Calculated properties

Within LAK on r2SCAN geometries, an H atom (neighbours Ga at 1.69 Å (which has 3 O), Zn at 1.73 Å (2 O); nearest O at 2.72 and 2.74 Å) at an O vacancy holding one H (charge 0; as H on metal; the missing O was bonded to 1 Ga and 3 Zn; nearest metals Zn at 1.8 Å, Ga at 1.9 Å, Zn at 2.2 Å, Zn at 2.7 Å and Zn at 3.5 Å) in amorphous 1:3:6 indium-gallium-zinc oxide (remark: a learned potential made the glass; it may ionize in a larger cell; this form is never the stable one in HSE06) is found to have a s-like net spin within the atom's PAW radius of 0.014 electrons.

Within r2SCAN, the (Hᵢ + O_N) complex in wurtzite AlN (P6₃mc) (charge 0, Cs symmetry, atom: the defect's O, with 4 Al and 1 H as neighbours) is found to have a highest local vibrational mode (LVM) frequency with only this atom allowed to move of 548 1/cm, a single-atom vibrational frequency along the axis of intermediate stiffness with all other atoms frozen of 523 1/cm and a single-atom vibrational frequency in the softest direction with all other atoms frozen of 382 1/cm.

A random distribution of interstitial oxygen in Al₃Zr (I4/mmm) (D023 structure, 2.9 per 100 lattice sites) was studied in r2SCAN on PBEsol geometries, where its estimated relative weight of Zr states in the Fermi-level PDOS equals 75 %, its estimated relative weight of Al states in the Fermi-level PDOS equals 23 % and its estimated relative weight of O states in the Fermi-level PDOS equals 2 %.

Diffusion of O-site C via O vacancies in rock-salt MgO (path: the lowest for long-range travel, charge 0) was studied in PBEsol (remark: a change of spin could lower the barrier; not checked against measurements), where its migration barrier equals 3.54 eV and its pressure derivative of the migration barrier, dE_m/dP equals 9.2 Å³.

[Ga(C₂H₈N₂)(OH)(H₂O)₃]²⁺ in aqueous solution (octahedral, singlet, ligand bound by 2 amine N; ligand, in any protonation state: ethylenediamine) was studied in B3LYP-D4/C-PCM with 12 explicit outer waters, where its mean length of the Ga–N bonds to the ligand's amine donors equals 2.078 Å, its Ga–O(H) bond length (avg.) equals 1.920 Å, its Ga–water bond distance (avg.) equals 2.065 Å, its number of H-bonds donated by the solute to the outer waters equals 7 and its hydrogen-bond number NHB (donor: outer waters, acceptor: solute) equals 3.

cyclo[C(CH₂CH₃)(SiH₃)CHCHCHCH]* → cyclo[C(CH₂CH₃)(SiH₂)CHCHCHCH]* + H* on Ru/Si-terminated CsCl-type RuSi(110) was studied in rev-vdW-DF2 (remark: this method missed its lab check; it probably has a faster way to split), where its intrinsic activation energy of the surface step, from the adsorbed reactant equals 0.27 eV and its energy of the activated complex relative to the reactant in the gas phase equals -2.23 eV.

gaseous SiF3N(CH3)2 was studied in ωB97X-D3(BJ), where its electric dipole moment equals 2.97 D.

Within RPBE on rescaled rev-vdW-DF2 geometries, substitutional Ti at a top-layer Si site of the Si-terminated C54-TiSi₂(111) surface (axes a < b < c, Ti relaxes off the site) (remark: the same calculation in rev-vdW-DF2 missed its lab check on pure metals; the clean surface is partly reconstructed) is found to have a Ti_Si defect formation energy with chemical potentials from solid Ti and solid Si of 0.85 eV and an E_seg (vs. equivalent site 4.4 Å deep, negative when this site is preferred) of 0.07 eV.

polar orthorhombic (Pca21) ZrO2 with Ti on 6.25% of the cation sites ((001) film at +2% biaxial strain, one quasi-random Zr30Ti2O64 cell, uniform polarization reversal with oxygen crossing the cation planes, through Pbcm) was studied in HSE06 on r2SCAN+rVV10 geometries, where its calculated bandgap (at the transition state) equals 4.45 eV.

One F atom captured by the Ti monovacancy in TiAl₃ (I4/mmm) (F next to 3 Al) was studied in r2SCAN, where its QTAIM atomic charge q(F) equals -1.04 e and its volume of the F atom's Bader basin equals 11.8 Å³.

A surface O atom (bonded to H and 2 Hf, and to Si of the adsorbate; 1.8 Å below the adsorbate-free surface's top heavy atom) beside intact adsorbed Si(OEt)4 on amorphous HfO₂ with 6.7 OH groups/nm² (coverage 0.84 per nm²) was studied in r2SCAN ΔSCF on r2SCAN+rVV10 geometries (remark: its lab check passed, but had no case like this; one small patch, and a learned potential made the glass; a bond of the surface opens), where its O 1s core-electron binding energy (CEBE) from the adsorbate-free substrate's vacuum level on a scale anchored to one measured line equals 537.27 eV, its O 1s binding energy shift relative to the substrate peak equals 2.92 eV, its initial-state part of BE(O 1s) − BE(substrate O 1s) equals 1.84 eV and its relaxation contribution to the O 1s chemical shift with respect to the substrate peak equals 1.08 eV.

Within r2SCAN-D4//ωB97X-D3(BJ), gaseous SiH3Ph (name: phenylsilane) (remark: not checked against measurements) is found to have an ionisation energy (vertical) of 9.08 eV and an ionization energy (adiabatic) of 8.86 eV.

a 4-atom W cluster on bare tetragonal W2N(001), of the β-Mo2N type (lowest flat-lying form) was studied in PBEsol (remark: the surface is metastable, as it has a lower form), where its minimum W-W interatomic distance in the cluster equals 2.54 Å, its d_min(N_surf) equals 1.96 Å, its overall charge state of the cluster from Bader charge analysis equals -0.01 e, its Hirshfeld-partitioned net spin moment on the supported cluster equals 0.0 μ_B and its adhesion energy relative to the free cluster frozen in its supported geometry (positive = bound) equals 19.96 eV.

A Zn atom (bonded to 4 O; 2.42 Å from the defect) at interstitial H (charge -1; as H on metal; nearest metals In at 1.8 Å, In at 2.3 Å, Zn at 2.4 Å, Zn at 3.0 Å and Zn at 3.1 Å) in amorphous 2:1:1 indium-gallium-zinc oxide was studied in HSE06 on r2SCAN geometries (remark: such values missed their lab check; a learned potential made the glass; usually not the lowest form at this charge), where its nuclear quadrupole coupling constant C_Q of ⁶⁷Zn equals 17.8 MHz.

the reaction CH3NH2* → CH3NH* + H* on Sc/Si-terminated ScSi(010) (axes c < a < b) was studied in RPBE//rev-vdW-DF2 (remark: not checked against measurements; the program warned about an electronic state), where its reaction energy with each species adsorbed separately equals -0.51 eV.

wurtzite GaN with 4.17% Zn and 4.17% Hf on the cation sublattice (stress-free, one quasi-random Ga44Zn2Hf2N48 cell) was studied in PBEsol (remark: not checked against measurements), where its cell length a equals 3.201 Å and its lattice constant c equals 5.198 Å.

A Zn atom (bonded to 4 O; 2.73 Å from the defect) at interstitial H (charge +1; as a hydroxyl; nearest metals Ga at 2.4 Å, In at 2.6 Å, In at 2.6 Å, Zn at 2.7 Å and In at 2.8 Å) in amorphous 3:1:2 indium-gallium-zinc oxide was studied in r2SCAN (remark: not checked against measurements; a learned potential made the glass; without the cell's charged background, about 0.2 eV higher per unit of positive charge; with the core hole its sign may differ), where its Zn 1s BE shift (initial state only) vs. mean Zn BE of the defect-free film equals 0.03 eV and its change in the atom's initial-state Zn 1s binding energy on introducing the defect equals 0.22 eV.

Within r2SCAN, a Ga atom (bonded to 4 O; 3.46 Å from the defect) at interstitial H (charge -1; as a hydroxyl; nearest metals Zn at 2.3 Å, Ga at 2.3 Å, Ga at 2.5 Å, Ga at 3.2 Å and Zn at 3.3 Å) in a-GaZnO (Ga:Zn = 1:1) (remark: such values missed their lab check; a learned potential made the glass; it may ionize in a larger cell; metals trap two of the electrons, and in HSE06 such forms are almost never as stable as charge +1; includes a lasting rearrangement of the glass) is found to have a gallium-71 quadrupolar coupling C_Q of -21.0 MHz and an electric field gradient asymmetry parameter of 0.47.

Within r2SCAN-D4/SMD//B3LYP-D4, the cleavage of the Si–O bond by H₂O₂ (O–O bond retained) in water for the Si(OSiH₃)(OH)₂-OSiH₃ cluster model of SiO₂ (3 further explicit waters, etchant at 1 mol/L, associative path) (remark: this method missed its lab check) is found to have a G(reactant complex) − G(separated reactants) at 25 °C of 12.8 kJ/mol, a free energy of TS1 (Si–O formation with H transfer) relative to the isolated reactants at 25 °C of 59.6 kJ/mol, a relative Gibbs energy of intermediate 1 (adduct, 25 °C, separated reactants = 0) of 57.3 kJ/mol, a free energy of the hydrogen-transfer transition state TS2 with respect to the isolated reactants at 25 °C of 69.9 kJ/mol, a Gibbs energy ΔG of the 2nd intermediate (addition complex) relative to the infinitely separated reactants at 25 °C of 72.1 kJ/mol and a free energy of the third transition state (Si-O bond breaking) with respect to the isolated reactants at 25 °C of 77.5 kJ/mol.

Within optB88-vdW//rev-vdW-DF2, NH₂* on Rh(111) with C5H5 preadsorbed at 1.9 nm⁻² (1.57 nm² cell) (remark: the same calculation in rev-vdW-DF2 missed its lab check on clean surfaces; the clean surface's cell may differ in width) is found to have an E_ads − E_ads(clean surface), positive if weaker of 0.15 eV.

the gas-phase reaction BHF2 → BHF + F was studied in a collision-limit estimate on r2SCAN-D4//PBE0-D3(BJ) (remark: not checked against measurements), where its log10 of an upper bound on the high-pressure rate constant in s⁻¹ at 200 °C equals -60.3, its log10 of an upper bound on the high-pressure rate constant in s⁻¹ at 300 °C equals -46.7 and its log10 of an upper bound on the high-pressure rate constant in s⁻¹ at 400 °C equals -37.2.

An O atom (neighbours Ga at 1.88 Å (which has 4 O), In at 2.21 Å (6 O), In at 2.22 Å (6 O), In at 2.36 Å (6 O)) in a-InGaO (In:Ga = 1:1) (defect-free, quenched sample 3) was studied in r2SCAN ΔSCF (remark: not checked against measurements; a learned potential made the glass), where its O 1s core-level binding energy shift relative to the O average in the defect-free film equals 0.46 eV.

A neutral P atom on Ge's site in Ge(110)-H surface (1.36 nm² cell) was studied in HSE06-D3(BJ)//r2SCAN+rVV10 (remark: r2SCAN+rVV10 missed its lab check; its electronic state is in doubt), where its segregation energy from the sixth atomic layer to the top atomic layer, negative if favourable equals -0.12 eV, its segregation energy from the sixth atomic layer to the second atomic layer, negative if favourable equals -0.04 eV, its segregation energy from the 6th to the 3rd atomic layer, negative if favorable equals 0.01 eV, its segregation energy from the sixth to the fourth atomic layer, negative if favourable equals 0.00 eV and its segregation energy from the sixth atomic layer to the top atomic layer, with that site's H gone to the gas as ½ H2 (negative if favourable) equals -1.30 eV.

Within HSE06+rVV10 on r2SCAN+rVV10 geometries, single Au atom on freestanding 1H-phase MoTe₂ monolayer with two Te vacancies on opposite faces at nearest sites (remark: the same calculation in r2SCAN+rVV10 missed its lab check) is found to have a maximum binding energy over all sites, relative to the free atom (positive = bound) of 3.54 eV, a transition-state energy for penetration relative to the free atom of -2.84 eV, an energy of the most strongly bound site measured from the adatom state on the pristine sheet of -2.29 eV and an energy difference between the penetration transition state and an adatom on the pristine sheet, positive if the transition state is higher of -1.59 eV.

Within B2GP-PLYP-D3(BJ)//ωB97X-D3(BJ), the removal of one chlorine atom from an isolated BCl₂Br molecule to leave BClBr (remark: not checked against measurements) is found to have a ΔE_diss(0 K) of 4.98 eV.

Within r2SCAN, Co on N's site in NbN (P-6m2) is found to have a QTAIM atomic charge q(Co) of -0.79 e, a magnetic moment on the Co atom of 0.0 μ_B, a V_rel of 9.0 Å³, a shortest cobalt-niobium distance of 2.32 Å and a shortest cobalt-nitrogen distance of 2.92 Å.

the aqueous cleavage of the Si-C bond of Si(OH)3-C≡CH (a cluster model of a low-k film, as made or after a plasma) by water (3 further explicit waters, in pure water, associative path) was studied in ωB97M-V/SMD//B3LYP-D4 (remark: this method missed its lab check), where its Gibbs free energy barrier at 25 °C (largest rise from the reactants or any preceding minimum) equals 102.0 kJ/mol and its log10(k_Eyring/s⁻¹) per bond at 25 °C in pure water equals -5.1.

Interstitial H next to interstitial H in monoclinic ZrO2 (P21/c) (charge +1, spin 1/2, about C1 symmetry, nucleus: Zr with 7 O at 2.05 to 2.29 Å, 3.32 Å from the atom with the most spin) was studied in r2SCAN on HSE06 geometries (remark: hardly checked against measurements for such a metal; this charge is never the stable one; the orbital term is left out, and may be large; the isotropic part lacks core polarization; in a test radical the isotropic part was over 25% off the all-electron value), where its Zr-91 spin-dipolar hyperfine constant A_dip (A∥ = A_iso + 2A_dip) equals -1.28 MHz.

Within r2SCAN+rVV10, a surface Al atom (bonded to 6 Ru and 3 Al, and to Zn of the adsorbate; 0.1 Å below the adsorbate-free surface's top heavy atom; one of 2 alike) beside intact adsorbed ZnEt2 on bare, unpassivated (110) RuAl (coverage 1.00 per nm²) (remark: at best metastable, as a reacted form is lower) is found to have a shortest Al–Ru bond of 2.44 Å, a longest Al–Ru bond length of 2.60 Å, a smallest bonded Al–Al distance of 2.84 Å, a longest Al-Al bond distance of 2.88 Å and a surface–adsorbate Al–Zn bond length of 2.57 Å.

CaTiO₃ in its perovskite form ((110) film at +2% biaxial strain, space group Pna21, pseudocubic axes a ≤ b) was studied in LDA (remark: not checked against measurements), where its a-axis length equals 3.766 Å, its lattice parameter b equals 3.766 Å, its lattice parameter c equals 3.842 Å, its volume per formula unit equals 54.46 Å³, its mean octahedron–anion–octahedron bond angle equals 153.1 degrees and its max. cell-angle deviation from 90° equals 2.3 degrees.

The reaction O-[C3H9Si]* + MoCl5 → O-MoCl4* + [C3H9Si]Cl at a full inhibitor layer of (dimethylamino)trimethylsilane (bound by SiMe3(NMe2) + H* → SiC3H9* + C2H7N; 2.7 per nm²), less one molecule per cell, on a-WO₃ surface (4.1 OH nm⁻²) representing the native oxide of tungsten (1.46 nm² cell) was studied in r2SCAN+rVV10 (remark: not checked against measurements; one patch of a glass that a learned potential made; other bonds change too), where its energy of the separated products relative to the separated reactants equals 0.65 eV.

A Ga atom (bonded to 5 O; 3.06 Å from the defect) at interstitial H (charge -1; as a hydroxyl; nearest metals Ga at 2.4 Å, Ga at 2.7 Å, Ga at 2.8 Å, Ga at 2.9 Å and Ga at 3.1 Å) in Ga₂O₃ with an amorphous structure was studied in LAK on r2SCAN geometries (remark: such values missed their lab check; a learned potential made the glass; metals trap two of the electrons, and in HSE06 such forms are almost never as stable as charge +1), where its gallium-71 quadrupolar coupling C_Q equals 11.1 MHz.